compound & symmetry & case & functional & result \\
\hline
ZrMo$_{2}$ Laves phase & - & neutral zirconium-on-molybdenum antisite (ZrMo), 24-atom supercell & DFT (r2SCAN) & density of states within about 0.4 eV of the Fermi level 0.640 states/eV per atom \\
Zr$_{5}$Ru$_{6}$Al intermetallic & No. 71 & neutral zirconium vacancy (VZr) (site 1 of 3), 24-atom supercell & rev-vdW-DF2 & density of states within about 0.4 eV of the Fermi level 0.546 states/eV per atom \\
CaAg$_{2}$Si$_{2}$ (calcium silver silicide) & No. 139 & neutral oxygen interstitial (O$_{i}$), 25-atom supercell & AM05 & density of states within about 0.4 eV of the Fermi level 0.305 states/eV per atom \\
Sr$_{4}$BiTe$_{3}$ (strontium bismuth telluride) & No. 221 & - & TM & density of states within about 0.4 eV of the Fermi level 0.534 states/eV per atom \\
MoNiAl$_{10}$ intermetallic & No. 148 & palladium on the nickel site (PdNi), substitution level 1/4 & DFT (LDA) & density of states within about 0.4 eV of the Fermi level 0.500 states/eV per atom \\
Co2CuSi2 & P4/mbm & Au substituting for Co, 1 in 12 & DFT-PBEsol & density of states within about 0.4 eV of the Fermi level 0.342 states/eV per atom \\
ScFe$_{4}$Al$_{8}$ intermetallic & No. 139 & nickel on the iron site (NiFe), substitution level 1/8 & DFT (r2SCAN) & density of states within about 0.4 eV of the Fermi level 0.452 states/eV per atom; spin polarisation near the Fermi level -31.42 %; net spin moment of the cell 11.22 μB; largest spin moment on one atom 1.934 μB \\
Sr$_{2}$Pd$_{4}$SnGe$_{3}$ (strontium palladium tin germanide) & No. 115 & - & hybrid DFT (HSE06) & density of states within about 0.4 eV of the Fermi level 0.396 states/eV per atom \\
PdAl & P213 & Ge substituting for Al, 1 in 16 & DFT-PBEsol & density of states within about 0.4 eV of the Fermi level 0.213 states/eV per atom \\
Y2AuAg3 & P4mm & Ca substituting for Y (next to 6 Ag and 4 Au), 1 in 8 & hybrid DFT (HSE06) & density of states within about 0.4 eV of the Fermi level 0.308 states/eV per atom \\
V$_{2}$GaC MAX phase & - & manganese on the gallium site (Mn$_{Ga}$), substitution level 1/8 & DFT (r2SCAN) & density of states within about 0.4 eV of the Fermi level 0.560 states/eV per atom; spin polarisation near the Fermi level -3.76 %; net spin moment of the cell 2.403 μB; largest spin moment on one atom 3.822 μB \\
TiMo$_{3}$S$_{2}$Se$_{6}$ & No. 8 & - & r2SCAN+SOC & density of states within about 0.4 eV of the Fermi level 0.292 states/eV per atom \\
Ba4ZnIn2 & I4/mmm & Al substituting for In, 1 in 8 & DFT-PBEsol & density of states within about 0.4 eV of the Fermi level 0.917 states/eV per atom \\
Hf$_{2}$TiTaS$_{2}$Te$_{5}$Se & No. 6 & - & TPSS & density of states within about 0.4 eV of the Fermi level 0.437 states/eV per atom \\
Ti$_{2}$GaC MAX phase & No. 194 & silicon on the carbon site (SiC), doped with 12.5% silicon & hybrid DFT (HSE06) & density of states within about 0.4 eV of the Fermi level 0.292 states/eV per atom \\
Ni$_{3}$InSnS$_{2}$ (nickel indium tin sulfide) & No. 166 & neutral indium vacancy (VIn), 28-atom supercell & hybrid DFT (HSE06) & density of states within about 0.4 eV of the Fermi level 0.315 states/eV per atom \\